Simulation summary

potassium manganese gold sulfide (KMnAuS₂) (Cmme) / r2SCAN+rVV10 shifted to the HSE06 gap / calculated onset above band gap 0.21 eV / onset of direct absorption at 10 per μm 2.79 eV / direct absorption at 589 nm 0.00 per μm / efficiency of an ideal solar cell 0.5 μm thick by direct absorption 10.7 %
La(OH)₂F (P2₁/m) / r2SCAN / mean electron effective mass 0.75 electron masses